First-principles data

formula & symmetry & functional & result \\
\hline
Pb2Zn3(PO4)2(TeO3)2 & P21/c & r2SCAN & electrons per atom (filled shells, Pb 6s) 1.9; band centre from the valence band top (filled shells, Pb 6s) -5.17 eV; electrons per atom (filled shells, Pb 6p) 0.8; band centre from the valence band top (filled shells, Pb 6p) -3.51 eV; electrons per atom (filled shells, Zn 3d) 9.9; band centre from the valence band top (filled shells, Zn 3d) -4.36 eV \\
Ca$_{2}$HfZrN$_{4}$ & P2/m & r2SCAN & electrons per atom (filled shells, Hf 5d) 2.0; band centre from the valence band top (filled shells, Hf 5d) -2.87 eV; electrons per atom (filled shells, Zr 4d) 2.1; band centre from the valence band top (filled shells, Zr 4d) -2.87 eV; electrons per atom (filled shells, N 2p) 4.4; band centre from the valence band top (filled shells, N 2p) -2.23 eV \\
NiIr$_{3}$Si$_{2}$ & Pmc2$_{1}$ & r2SCAN & electrons per atom (filled shells, Ni 3d) 8.9; band centre from the Fermi level (filled shells, Ni 3d) -1.99 eV; electrons per atom (filled shells, Ir 5d) 8.1; band centre from the Fermi level (filled shells, Ir 5d) -3.72 eV; electrons per atom (filled shells, Si 3p) 2.8; band centre from the Fermi level (filled shells, Si 3p) -5.45 eV \\
RhGa$_{4}$Al & I4/mcm & r2SCAN & electrons per atom (filled shells, Rh 4d) 8.4; band centre from the Fermi level (filled shells, Rh 4d) -3.27 eV; electrons per atom (filled shells, Ga 4s) 1.1; band centre from the Fermi level (filled shells, Ga 4s) -6.19 eV; electrons per atom (filled shells, Ga 4p) 2.0; band centre from the Fermi level (filled shells, Ga 4p) -3.81 eV \\
Zr$_{6}$Zn$_{5}$Al & Immm & r2SCAN & electrons per atom (filled shells, Zr 4d) 3.5; band centre from the Fermi level (filled shells, Zr 4d) -1.98 eV; electrons per atom (filled shells, Zn 3d) 9.9; band centre from the Fermi level (filled shells, Zn 3d) -7.52 eV; electrons per atom (filled shells, Al 3p) 2.7; band centre from the Fermi level (filled shells, Al 3p) -2.61 eV \\
Ag$_{2}$MnSnCl$_{6}$ & R$\bar{3}$ & r²SCAN+U+rVV10 & electrons per atom (filled shells, Sn 5p) 1.3; electrons per atom (filled shells, Cl 3p) 5.6; band centre from the valence band top (filled shells, Cl 3p) -3.00 eV \\
CsCeCuS$_{3}$ & Cmcm & r²SCAN+rVV10 & electrons per atom (filled shells, Cs 5p) 6.0; band centre from the valence band top (filled shells, Cs 5p) -7.97 eV; electrons per atom (filled shells, Ce 5d) 2.2; electrons per atom (filled shells, Ce 4f) 1.0; band centre from the valence band top (filled shells, Ce 4f) -0.96 eV; electrons per atom (filled shells, Cu 3d) 9.7 \\
Cs$_{2}$(UO$_{2}$)$_{2}$(SeO$_{4}$)$_{3}$ & P$\bar{4}$2$_{1}$m & r2SCAN & electrons per atom (filled shells, Cs 5p) 6.0; band centre from the valence band top (filled shells, Cs 5p) -5.43 eV; electrons per atom (filled shells, U 6d) 1.7; band centre from the valence band top (filled shells, U 6d) -3.21 eV; electrons per atom (filled shells, U 5f) 2.6; band centre from the valence band top (filled shells, U 5f) -1.47 eV \\